First-principles data

Crystal; System; Functional; Remark; Result
detachment of acac from BH2 in BH2OC(CH3)(CHC(CH3)(O))* on Ru(0001), with both fragments remaining adsorbed; acac: acetylacetonate; harmonic transition-state theory on optB88-vdW//rev-vdW-DF2; the same calculation in rev-vdW-DF2 missed its lab check on barriers; "base-10 logarithm of the forward reaction rate constant in s⁻¹ at 200 °C 2.7; base-10 logarithm of the forward reaction rate constant in s⁻¹ at 300 °C 4.5; base-10 logarithm of the forward reaction rate constant in s⁻¹ at 400 °C 5.9; log10 kb (s⁻¹ per site, unit coverages) at 300 °C 8.0; log10 γ at 300 °C, γ = reaction probability per gas-surface collision 0.0"
surface reaction cyclo[CH(SiCl2)CHCHCHCH](ads) → cyclo[CH(SiCl)CHCHCHCH](ads) + Cl(ads) on CoSi2(110) with mixed Co/Si termination; -; harmonic transition-state theory on RPBE//rev-vdW-DF2; -; "base-10 logarithm of the forward reaction rate constant in s⁻¹ at 200 °C 10.4; base-10 logarithm of the forward reaction rate constant in s⁻¹ at 300 °C 11.0; base-10 logarithm of the forward reaction rate constant in s⁻¹ at 400 °C 11.3; log10 kb (s⁻¹ per site, unit coverages) at 300 °C 13.1"
cyclo[CH(SiI3)CHCHCHCH]* ⟶ (Cp)* + SiI3* on Mo3Si(110) with Si termination; -; harmonic transition-state theory on rev-vdW-DF2; this method missed its lab check on barriers; "base-10 logarithm of the forward reaction rate constant in s⁻¹ at 200 °C 8.5; base-10 logarithm of the forward reaction rate constant in s⁻¹ at 300 °C 9.2; base-10 logarithm of the forward reaction rate constant in s⁻¹ at 400 °C 9.8; log10 kb (s⁻¹ per site, unit coverages) at 300 °C 3.6; log10 γ at 300 °C, γ = reaction probability per gas-surface collision 0.0"
reaction AlClI(a) → AlI(a) + Cl(a) on Al-terminated γ-TiAl(110); -; harmonic transition-state theory on optB88-vdW//rev-vdW-DF2; the same calculation in rev-vdW-DF2 missed its lab check on barriers; "base-10 logarithm of the forward reaction rate constant in s⁻¹ at 200 °C 9.2; base-10 logarithm of the forward reaction rate constant in s⁻¹ at 300 °C 9.8; base-10 logarithm of the forward reaction rate constant in s⁻¹ at 400 °C 10.2; log10 kb (s⁻¹ per site, unit coverages) at 300 °C 11.8"
reaction Co(EtCp)2* + O* → Co(cyclo[C(CHCH3)CHCHCHCH])(EtCp)* + OH* on Co(0001); -; harmonic transition-state theory on rev-vdW-DF2; "this method missed its lab check on barriers; no saddle, and the path may rise further"; "log10(kf/s⁻¹) at 200 °C, per site at unit coverages 3.3; log10(kf/s⁻¹) at 300 °C, per site at unit coverages 5.0; log10(kf/s⁻¹) at 400 °C, per site at unit coverages 6.1; log10 kb (s⁻¹ per site, unit coverages) at 300 °C 0.3"
surface reaction Ti(NH)Br_ads → TiNBr_ads + H_ads on TiN(100), N/Ti termination; -; harmonic transition-state theory on RPBE//rev-vdW-DF2; the barrier may be too low, as DFT didn't follow the whole path; "base-10 logarithm of the forward reaction rate constant in s⁻¹ at 200 °C 3.1; base-10 logarithm of the forward reaction rate constant in s⁻¹ at 300 °C 4.8; base-10 logarithm of the forward reaction rate constant in s⁻¹ at 400 °C 5.9; log10 kb (s⁻¹ per site, unit coverages) at 300 °C 11.5"
MoOBr2* dissociation to MoOBr* + Br* over the hexagonal MoSi2(10-11) surface with Si termination; -; harmonic transition-state theory on RPBE//rev-vdW-DF2; -; "base-10 logarithm of the forward reaction rate constant in s⁻¹ at 200 °C 4.0; base-10 logarithm of the forward reaction rate constant in s⁻¹ at 300 °C 5.5; base-10 logarithm of the forward reaction rate constant in s⁻¹ at 400 °C 6.5"
C2H2(a) → 2 CH(a) over Rh(111); -; harmonic transition-state theory on RPBE//rev-vdW-DF2; -; "base-10 logarithm of the forward reaction rate constant in s⁻¹ at 200 °C 5.5; base-10 logarithm of the forward reaction rate constant in s⁻¹ at 300 °C 6.8; base-10 logarithm of the forward reaction rate constant in s⁻¹ at 400 °C 7.7; log10 kb (s⁻¹ per site, unit coverages) at 300 °C 2.9; log10 γ at 300 °C, γ = reaction probability per gas-surface collision 0.0"
elementary step SiH(CH3)3* + * → SiH(CH3)2* + CH3* on Mo(110); -; harmonic transition-state theory on optB88-vdW//rev-vdW-DF2; "the same calculation in rev-vdW-DF2 missed its lab check on barriers; it probably has a faster way to split"; "base-10 logarithm of the forward reaction rate constant in s⁻¹ at 200 °C 2.4; base-10 logarithm of the forward reaction rate constant in s⁻¹ at 300 °C 3.9; base-10 logarithm of the forward reaction rate constant in s⁻¹ at 400 °C 4.9; log10 kb (s⁻¹ per site, unit coverages) at 300 °C -8.2; log10 γ at 300 °C, γ = reaction probability per gas-surface collision -7.7"
step NH3* + F* → NH2* + HF* on Ir(111) with a preadsorbed F coverage of 13.6 nm⁻²; A = 1.03 nm²; harmonic transition-state theory on optB88-vdW//rev-vdW-DF2; "the same calculation in rev-vdW-DF2 missed its lab check on clean surfaces' barriers; only an estimate, as no saddle converged; may be too fast, as any rise to the separated fragments isn't counted"; "log10(kf/s⁻¹) at 200 °C, per site at unit coverages 1.3; log10(kf/s⁻¹) at 300 °C, per site at unit coverages 3.4; log10(kf/s⁻¹) at 400 °C, per site at unit coverages 4.9"
cleavage of chlorine from surface-bound SiCl2, with SiCl and Cl both staying adsorbed, on NbSi2(10-12) terminated by silicon; -; harmonic transition-state theory on rev-vdW-DF2; this method missed its lab check on barriers; "base-10 logarithm of the forward reaction rate constant in s⁻¹ at 200 °C 10.2; base-10 logarithm of the forward reaction rate constant in s⁻¹ at 300 °C 10.6; base-10 logarithm of the forward reaction rate constant in s⁻¹ at 400 °C 10.9; log10 kb (s⁻¹ per site, unit coverages) at 300 °C 3.5; log10 γ at 300 °C, γ = reaction probability per gas-surface collision 0.0"
the reaction WH(Cp)* → W(Cp)* + H* on W(110); -; harmonic transition-state theory on r²SCAN+rVV10//rev-vdW-DF2; the same calculation in rev-vdW-DF2 missed its lab check on barriers; "base-10 logarithm of the forward reaction rate constant in s⁻¹ at 200 °C 8.1; base-10 logarithm of the forward reaction rate constant in s⁻¹ at 300 °C 9.1; base-10 logarithm of the forward reaction rate constant in s⁻¹ at 400 °C 9.7; log10 kb (s⁻¹ per site, unit coverages) at 300 °C 9.9"
the reaction TaNI2* + H* → TaNI* + HI* on N-terminated ε-TaN(10-11); -; harmonic transition-state theory on r²SCAN+rVV10//rev-vdW-DF2; "the same calculation in rev-vdW-DF2 missed its lab check on barriers; only an estimate, as no saddle converged"; "log10(kf/s⁻¹) at 200 °C, per site at unit coverages -15.6; log10(kf/s⁻¹) at 300 °C, per site at unit coverages -10.7; log10(kf/s⁻¹) at 400 °C, per site at unit coverages -7.2; log10 kb (s⁻¹ per site, unit coverages) at 300 °C 11.5"
surface reaction CH3CH(CH3)NCCHN_ads → CH3C(CH3)NCCHN_ads + H_ads on CoSi(100), Co/Si termination; -; harmonic transition-state theory on optB88-vdW//rev-vdW-DF2; the same calculation in rev-vdW-DF2 missed its lab check on barriers; "base-10 logarithm of the forward reaction rate constant in s⁻¹ at 200 °C 1.9; base-10 logarithm of the forward reaction rate constant in s⁻¹ at 300 °C 3.7; base-10 logarithm of the forward reaction rate constant in s⁻¹ at 400 °C 5.1; log10 kb (s⁻¹ per site, unit coverages) at 300 °C 8.5"
the reaction TiF2* → TiF* + F* on Si/Ti-terminated Ti5Si3(0001); -; harmonic transition-state theory on r²SCAN+rVV10//rev-vdW-DF2; "the same calculation in rev-vdW-DF2 missed its lab check on barriers; run without spin, with rev-vdW-DF2's change with spin added; the program warned about an electronic state"; "base-10 logarithm of the forward reaction rate constant in s⁻¹ at 200 °C 4.6; base-10 logarithm of the forward reaction rate constant in s⁻¹ at 300 °C 6.1; base-10 logarithm of the forward reaction rate constant in s⁻¹ at 400 °C 7.1; log10 kb (s⁻¹ per site, unit coverages) at 300 °C 3.5"
the reaction CH3CCH* → CH2CCH* + H* on Si-terminated NiSi2(111); -; harmonic transition-state theory on RPBE//rev-vdW-DF2; -; "base-10 logarithm of the forward reaction rate constant in s⁻¹ at 200 °C 2.3; base-10 logarithm of the forward reaction rate constant in s⁻¹ at 300 °C 4.1; base-10 logarithm of the forward reaction rate constant in s⁻¹ at 400 °C 5.3; log10 kb (s⁻¹ per site, unit coverages) at 300 °C 7.9; log10 γ at 300 °C, γ = reaction probability per gas-surface collision -5.8"
Ta(CH2)(CH3)2Cl2* → Ta(CH3)2Cl2* + CH2* on Si-terminated TaSi2(10-12); -; harmonic transition-state theory on optB88-vdW//rev-vdW-DF2; "the same calculation in rev-vdW-DF2 missed its lab check on barriers; the barrier may be far too high, as the path may not begin at the reactant's lowest pose"; "base-10 logarithm of the forward reaction rate constant in s⁻¹ at 200 °C 3.4; base-10 logarithm of the forward reaction rate constant in s⁻¹ at 300 °C 5.0; base-10 logarithm of the forward reaction rate constant in s⁻¹ at 400 °C 6.2"
reaction Ti(cyclo[CCHCHCHCHCH])* → Ti* + cyclo[CCHCHCHCHCH]* on Si-terminated C54-TiSi2(111); -; harmonic transition-state theory on RPBE//rev-vdW-DF2; only an estimate, as no saddle converged; "base-10 logarithm of the forward reaction rate constant in s⁻¹ at 200 °C 4.9; base-10 logarithm of the forward reaction rate constant in s⁻¹ at 300 °C 6.6; base-10 logarithm of the forward reaction rate constant in s⁻¹ at 400 °C 7.8; log10 kb (s⁻¹ per site, unit coverages) at 300 °C 13.1"
AlH2Cl* → AlH2* + Cl* on Cu(111); -; harmonic transition-state theory on RPBE//rev-vdW-DF2; -; "base-10 logarithm of the forward reaction rate constant in s⁻¹ at 200 °C 4.8; base-10 logarithm of the forward reaction rate constant in s⁻¹ at 300 °C 6.2; base-10 logarithm of the forward reaction rate constant in s⁻¹ at 400 °C 7.2; log10 kb (s⁻¹ per site, unit coverages) at 300 °C 12.0; log10 γ at 300 °C, γ = reaction probability per gas-surface collision -2.1"
SiBr2CH3(a) → CH3(a) + SiBr2(a) at the Si-terminated WSi2(112) surface, tetragonal polymorph; -; harmonic transition-state theory on r²SCAN+rVV10//rev-vdW-DF2; "the same calculation in rev-vdW-DF2 missed its lab check on barriers; only an estimate, as no saddle converged"; "base-10 logarithm of the forward reaction rate constant in s⁻¹ at 200 °C 1.5; base-10 logarithm of the forward reaction rate constant in s⁻¹ at 300 °C 3.4; base-10 logarithm of the forward reaction rate constant in s⁻¹ at 400 °C 4.7; log10 kb (s⁻¹ per site, unit coverages) at 300 °C 0.3"
RhH* → Rh* + H* on the Si-terminated (011) facet of RhSi (MnP structure type, axes b < a < c); -; harmonic transition-state theory on optB88-vdW//rev-vdW-DF2; the same calculation in rev-vdW-DF2 missed its lab check on barriers; "base-10 logarithm of the forward reaction rate constant in s⁻¹ at 200 °C 6.9; base-10 logarithm of the forward reaction rate constant in s⁻¹ at 300 °C 8.0; base-10 logarithm of the forward reaction rate constant in s⁻¹ at 400 °C 8.8; log10 kb (s⁻¹ per site, unit coverages) at 300 °C 9.1"
reaction Mo((CH3)3CNH)(NH)* → Mo((CH3)3CNH)N* + H* on Mo/N-terminated β-Mo2N(001); -; harmonic transition-state theory on rev-vdW-DF2; this method missed its lab check on barriers; "base-10 logarithm of the forward reaction rate constant in s⁻¹ at 200 °C 1.5; base-10 logarithm of the forward reaction rate constant in s⁻¹ at 300 °C 3.6; base-10 logarithm of the forward reaction rate constant in s⁻¹ at 400 °C 5.0; log10 kb (s⁻¹ per site, unit coverages) at 300 °C 3.9"
the reaction SiOH* → OH* + Si* on Si-terminated Mo5Si3(110); -; harmonic transition-state theory on r²SCAN+rVV10//rev-vdW-DF2; the same calculation in rev-vdW-DF2 missed its lab check on barriers; "base-10 logarithm of the forward reaction rate constant in s⁻¹ at 200 °C 0.0; base-10 logarithm of the forward reaction rate constant in s⁻¹ at 300 °C 2.2; base-10 logarithm of the forward reaction rate constant in s⁻¹ at 400 °C 3.8; log10 kb (s⁻¹ per site, unit coverages) at 300 °C 6.3"
TaF5* + Al* -> TaF4* + AlF* step on the Al-terminated Al3Ta(110) slab; -; harmonic transition-state theory on optB88-vdW//rev-vdW-DF2; the same calculation in rev-vdW-DF2 missed its lab check on barriers; "log10(kf/s⁻¹) at 200 °C, per site at unit coverages 6.5; log10(kf/s⁻¹) at 300 °C, per site at unit coverages 7.7; log10(kf/s⁻¹) at 400 °C, per site at unit coverages 8.5; log10 kb (s⁻¹ per site, unit coverages) at 300 °C 7.1"
reaction SiF2I2(a) → SiF2I(a) + I(a) on IrSi(011), Si termination, b < a < c axis convention; -; harmonic transition-state theory on RPBE//rev-vdW-DF2; the reactant is unbound in this method, so this means little; "base-10 logarithm of the forward reaction rate constant in s⁻¹ at 200 °C 11.1; base-10 logarithm of the forward reaction rate constant in s⁻¹ at 300 °C 11.5; base-10 logarithm of the forward reaction rate constant in s⁻¹ at 400 °C 11.7"
Sc(C2H5)Br2(ads) → Sc(C2H4)Br2(ads) + H(ads) on Al3Sc(111) with mixed Al/Sc termination; -; harmonic transition-state theory on optB88-vdW//rev-vdW-DF2; "the same calculation in rev-vdW-DF2 missed its lab check on barriers; the barrier may be too low, as DFT didn't follow the whole path"; "base-10 logarithm of the forward reaction rate constant in s⁻¹ at 200 °C 5.7; base-10 logarithm of the forward reaction rate constant in s⁻¹ at 300 °C 7.0; base-10 logarithm of the forward reaction rate constant in s⁻¹ at 400 °C 7.9; log10 kb (s⁻¹ per site, unit coverages) at 300 °C 7.6"
CH3NC(CH3)NCH* → CH3NC(CH3)NC* + H* on Ni(111); -; harmonic transition-state theory on optB88-vdW//rev-vdW-DF2; the same calculation in rev-vdW-DF2 missed its lab check on barriers; "base-10 logarithm of the forward reaction rate constant in s⁻¹ at 200 °C 9.0; base-10 logarithm of the forward reaction rate constant in s⁻¹ at 300 °C 9.8; base-10 logarithm of the forward reaction rate constant in s⁻¹ at 400 °C 10.3; log10 kb (s⁻¹ per site, unit coverages) at 300 °C 5.7"
reaction Ni(tmeda)(C2H5)Cl* → Ni(tmeda)(C2H4)Cl* + H* on Al/Ni-terminated NiAl(110); tmeda: tetramethylethylenediamine; harmonic transition-state theory on rev-vdW-DF2; this method missed its lab check on barriers; "base-10 logarithm of the forward reaction rate constant in s⁻¹ at 200 °C -1.2; base-10 logarithm of the forward reaction rate constant in s⁻¹ at 300 °C 1.2; base-10 logarithm of the forward reaction rate constant in s⁻¹ at 400 °C 2.8"
the reaction SiH3CH3* → CH3* + SiH3* on Sc/Si-terminated ScSi(010) (axes c < a < b); -; harmonic transition-state theory on RPBE//rev-vdW-DF2; -; "base-10 logarithm of the forward reaction rate constant in s⁻¹ at 200 °C 7.0; base-10 logarithm of the forward reaction rate constant in s⁻¹ at 300 °C 8.1; base-10 logarithm of the forward reaction rate constant in s⁻¹ at 400 °C 8.9; log10 γ at 300 °C, γ = reaction probability per gas-surface collision -3.7"
OH* dissociation into H* + O* over Si-terminated PtSi(011) (axis order b < a < c); -; harmonic transition-state theory on r²SCAN+rVV10//rev-vdW-DF2; the same calculation in rev-vdW-DF2 missed its lab check on barriers; "base-10 logarithm of the forward reaction rate constant in s⁻¹ at 200 °C -4.3; base-10 logarithm of the forward reaction rate constant in s⁻¹ at 300 °C -1.4; base-10 logarithm of the forward reaction rate constant in s⁻¹ at 400 °C 0.6"
dissociation of adsorbed NO into adsorbed N and O on Ni/Si-terminated NiSi(111); -; harmonic transition-state theory on optB88-vdW//rev-vdW-DF2; the same calculation in rev-vdW-DF2 missed its lab check on barriers; "base-10 logarithm of the forward reaction rate constant in s⁻¹ at 200 °C 12.2; base-10 logarithm of the forward reaction rate constant in s⁻¹ at 300 °C 12.3; base-10 logarithm of the forward reaction rate constant in s⁻¹ at 400 °C 12.5; log10 kb (s⁻¹ per site, unit coverages) at 300 °C -10.6"
dissociation of adsorbed Al(N(CH3)2)F into adsorbed Al(N(CH3)2) and adsorbed F on the Al-terminated RuAl(100) surface; -; harmonic transition-state theory on rev-vdW-DF2; this method missed its lab check on barriers; "base-10 logarithm of the forward reaction rate constant in s⁻¹ at 200 °C 5.0; base-10 logarithm of the forward reaction rate constant in s⁻¹ at 300 °C 6.5; base-10 logarithm of the forward reaction rate constant in s⁻¹ at 400 °C 7.5; log10 kb (s⁻¹ per site, unit coverages) at 300 °C 8.7"